Computed values

Within HSE, a nearest-neighbor C_O–F_O pair in monoclinic hafnium oxide in #14 (charge +2, spin 1/2, on the O site with 3 Hf at a mean 2.08 Å and the O site with 3 Hf at a mean 2.08 Å, about C1 symmetry, nucleus: O with 3 Hf at 2.05 to 2.13 Å, 2.77 Å from the atom with the most spin) (remark: the sign means little, as η is near 1) is found to have an e²qQ/h for ¹⁷O of 0.75 MHz and an EFG asymmetry parameter η of 0.99.
Within r²SCAN ΔSCF on r²SCAN+rVV10 geometries, a C atom (bonded to 2 H, C and Si) of intact adsorbed Si(nPr)Cl3 on clean (100)-oriented TiN surface (adsorbed at an areal density of 0.86/nm²) (remark: not checked against measurements; at best metastable, as a reacted form is lower; a bond of the surface opens; the hole is probably overscreened in this small cell) is found to have a core-level C 1s binding-energy shift (relative to C bonded to 2 H, C and Si in gaseous Si(nPr)Cl3, after adding the adsorbate-free surface's work function) of -2.78 eV and a final-state (screening) part of the C 1s shift (relative to C bonded to 2 H, C and Si in gaseous Si(nPr)Cl3, after adding the adsorbate-free surface's work function) of -1.77 eV.
Within r²SCAN, Cu_Ta in a-Ta₃₆Si₁₄N₅₀ (arithmetic mean over sites) (remark: not checked against measurements; a learned potential made the glass; some hops don't start from their lowest state; the glass settled further at some sites; only 1 site gave a value; sites were chosen for an easy hop of the host's atom) is found to have a vacancy exchange barrier with a neighboring Ta vacancy of 0.08 eV.
Within a collision-limit estimate on ωB97M-V//PBE0-D3(BJ), the gas-phase reaction Ni(CO)2 → Ni(CO) + CO (remark: not checked against measurements) is found to have a log10 of an upper bound on the high-pressure rate constant in s⁻¹ at 200 °C of -1.4, a log10 of an upper bound on the high-pressure rate constant in s⁻¹ at 300 °C of 1.7 and a log10 of an upper bound on the high-pressure rate constant in s⁻¹ at 400 °C of 4.0.
Within r²SCAN+rVV10, the reaction NiCp2 → Ni(C5H5)* + C5H5* (NiCp2 = bis(cyclopentadienyl)nickel) on bare ruthenium(0001) (supercell area of 1.01 nm²) (remark: not checked against measurements) is found to have a ΔE_rxn (separated reactants → adsorbed products, surface annealed) of -4.19 eV.
Within ωB97M-V//ωB97X-D3(BJ), the gas-phase dissociative electron attachment e⁻ + SeH(NHMe) → Se(NHMe) + H⁻ (remark: not checked against measurements) is found to have a thermochemical threshold at 0 K of 1.97 eV.
An O atom (bonded to 1 In and 2 Ga; 3.26 Å from the defect) at an O vacancy (charge +2; the missing O was bonded to 1 In, 1 Ga and 2 Zn; nearest metals Zn at 2.1 Å, In at 2.2 Å, Zn at 2.3 Å, Ga at 2.6 Å and Ga at 3.6 Å) in a-InGaZnO₄ model prepared by cooling at 3 K/ps was studied in HSE06 on r²SCAN geometries (remark: such values missed their lab check; a learned potential made the glass; includes a lasting rearrangement of the glass), where its nuclear quadrupole coupling constant C_Q of ¹⁷O equals 6.59 MHz.
Cl on Se's site in 2H-MoSe2 in P63/mmc was studied in HSE (remark: a charge may not be stable; this method missed its lab check), where its lowest stable charge state equals -1 e.